gas-phase dissociation XeF2⁻ → XeF⁻ (as loosely held pieces) + F by ωB97M-V//ωB97X-D3(BJ) (remark: not checked against measurements) => energy change on dissociation at 0 K 1.53 eV
the gas-phase dissociation AlCl3(OH2)⁻ (in loosely held pieces) → AlCl3⁻ + H2O by ωB97M-V//ωB97X-D3(BJ) (remark: not checked against measurements) => energy change on dissociation at 0 K 0.71 eV
gas-phase dissociation RhCp(CO)(OH2)⁻ (in loosely held pieces) → RhCp(CO)⁻ + H2O by ωB97M-V//ωB97X-D3(BJ) (remark: not checked against measurements) => energy change on dissociation at 0 K 0.46 eV
gas-phase reaction GaH2(NiPr2)⁻ → GaH(NiPr2)⁻ + H by ωB97M-V//ωB97X-D3(BJ) (remark: not checked against measurements; the ion is at best metastable) => energy change on dissociation at 0 K 2.02 eV